According to vdW-DF2, ZrSn2S6 in P-31m has an elastic tensor component C$_{33}$ of 26.21 GPa, an elastic tensor component C$_{44}$ of 5.42 GPa and a Voigt-Reuss-Hill Poisson ratio ν$_{VRH}$ of 0.288.